According to DFT (PBEsol), rhombohedral Li<sub>2</sub>TaNbO<sub>6</sub> [R3, No. 146] ((0001)-plane biaxial strain: -1%) has a strain along the (0001) plane normal of 0.629 %.
According to DFT (PBEsol), rhombohedral GaAl<sub>4</sub>P<sub>5</sub> [R3m, No. 160] ((0001)-plane biaxial strain: +3%) has a strain along the (0001) plane normal of -1.541 %.
According to DFT (PBEsol), 4H-ZnS [P6<sub>3</sub>mc, No. 186] ((0001)-plane biaxial strain: -1.5%) has a strain along the (0001) plane normal of 0.979 %.
According to DFT (PBEsol), trigonal MgZn<sub>3</sub>O<sub>4</sub> [P3m1, No. 156] ((0001)-plane biaxial strain: -2.4%) has a strain along the (0001) plane normal of 2.427 %.
At the PBE+D3(BJ) level, InGaSe2 [R3m] (-0.8% biaxial strain in the (0001) plane) shows a strain along the (0001) plane normal of 0.502 %.
According to DFT (PBEsol), 24R-SiC ((0001)-plane biaxial strain: +3%) has a strain along the (0001) plane normal of -0.592 %.
At the DFT (PBEsol) level, MnB2 [P6/mmm] (+0.75% biaxial strain in the (0001) plane) shows a strain along the (0001) plane normal of -0.593 %.
According to PBE+D3(BJ), γ-GaSe [R3m, No. 160] ((0001)-plane biaxial strain: +1.5%) has a strain along the (0001) plane normal of -1.022 %.
According to DFT (PBEsol), trigonal SnGe<sub>9</sub>Si<sub>2</sub> [P3m1, No. 156] ((0001)-plane biaxial strain: +2.4%) has a strain along the (0001) plane normal of -0.744 %.
According to DFT (PBEsol), rhombohedral TiCrC<sub>2</sub> [R-3m, No. 166] ((0001)-plane biaxial strain: +1.6%) has a strain along the (0001) plane normal of -0.997 %.
At the r2SCAN+D3(BJ) level, rhombohedral MoSTe [R3m, No. 160] ((0001)-plane biaxial strain: -2.4%) shows a strain along the (0001) plane normal of 1.512 %.
At the DFT (PBEsol) level, rhombohedral Zr<sub>2</sub>Ta<sub>3</sub>C<sub>5</sub> [R-3m, No. 166] ((0001)-plane biaxial strain: -1.2%) shows a strain along the (0001) plane normal of 0.794 %.
According to PBE+D3(BJ), trigonal TaWSSe<sub>3</sub> [P3m1, No. 156] ((0001)-plane biaxial strain: -0.75%) has a strain along the (0001) plane normal of 0.232 %.
At the r2SCAN meta-GGA level, hexagonal BaTiTe<sub>3</sub> [P6<sub>3</sub>/mmc, No. 194] ((0001)-plane biaxial strain: -1%) shows a strain along the (0001) plane normal of 0.646 %.
At the DFT (PBE) level, trigonal ZrTa<sub>5</sub>C<sub>6</sub> [P-3m1, No. 164] ((0001)-plane biaxial strain: -3%) shows a strain along the (0001) plane normal of 2.180 %.
At the PBE+D3(BJ) level, trigonal Hf<sub>3</sub>SnS<sub>8</sub> [P-3m1, No. 164] ((0001)-plane biaxial strain: +1%) shows a strain along the (0001) plane normal of -0.477 %.
According to DFT (PBE), wurtzite BeTe ((0001)-plane biaxial strain: +1.5%) has a strain along the (0001) plane normal of -0.460 %.
According to DFT (PBE), trigonal Ru<sub>6</sub>Rh<sub>7</sub>Co [P3m1, No. 156] ((0001)-plane biaxial strain: +2%) has a strain along the (0001) plane normal of -1.268 %.
At the r2SCAN+D3(BJ) level, trigonal NbW<sub>3</sub>S<sub>2</sub>Se<sub>6</sub> [P3m1, No. 156] ((0001)-plane biaxial strain: +2.4%) shows a strain along the (0001) plane normal of -0.866 %.
At the DFT (PBE) level, rhombohedral KScO<sub>2</sub> [R-3m, No. 166] ((0001)-plane biaxial strain: -0.8%) shows a strain along the (0001) plane normal of 0.305 %.
At the DFT (PBEsol) level, trigonal BeZnSeTe [P3m1, No. 156] ((0001)-plane biaxial strain: +3%) shows a strain along the (0001) plane normal of -1.386 %.
At the DFT (PBEsol) level, rhombohedral NaLiNb<sub>2</sub>O<sub>6</sub> [R3, No. 146] ((0001)-plane biaxial strain: +2%) shows a strain along the (0001) plane normal of -1.077 %.
At the DFT (PBEsol) level, CdZnO2 [R3m] (+1% biaxial strain in the (0001) plane) shows a strain along the (0001) plane normal of -0.898 %.
According to PBE+D3(BJ), W2Mo2S7Te [P3m1] (+0.75% biaxial strain in the (0001) plane) has a strain along the (0001) plane normal of -0.244 %.
According to rev-vdW-DF2, trigonal Mo<sub>2</sub>STe<sub>3</sub> [P3m1, No. 156] ((0001)-plane biaxial strain: -1%) has a strain along the (0001) plane normal of 0.491 %.
At the DFT (PBEsol) level, rhombohedral SnSi<sub>6</sub>Ge<sub>7</sub> [R3, No. 146] ((0001)-plane biaxial strain: -0.8%) shows a strain along the (0001) plane normal of 0.351 %.
According to PBE+D3(BJ), trigonal TiS<sub>2</sub> [P-3m1, No. 164] ((0001)-plane biaxial strain: +3%) has a strain along the (0001) plane normal of -1.175 %.
At the rev-vdW-DF2 level, trigonal Sn<sub>6</sub>S [P-31c, No. 163] ((0001)-plane biaxial strain: -0.5%) shows a strain along the (0001) plane normal of 0.395 %.
At the DFT (PBEsol) level, rhombohedral Hf<sub>2</sub>Zr<sub>2</sub>WC<sub>5</sub> [R-3m, No. 166] ((0001)-plane biaxial strain: +0.5%) shows a strain along the (0001) plane normal of -0.329 %.
At the PBE+D3(BJ) level, rhombohedral Nb<sub>2</sub>S<sub>2</sub>TeSe [R3m, No. 160] ((0001)-plane biaxial strain: -1.5%) shows a strain along the (0001) plane normal of 0.335 %.
According to PBE+D3(BJ), trigonal Ga<sub>8</sub>TeSe<sub>7</sub> [P3m1, No. 156] ((0001)-plane biaxial strain: -0.8%) has a strain along the (0001) plane normal of 0.476 %.
According to DFT (PBEsol), trigonal Ta<sub>3</sub>NbV<sub>2</sub>N<sub>6</sub> [P321, No. 150] ((0001)-plane biaxial strain: -1.6%) has a strain along the (0001) plane normal of 0.809 %.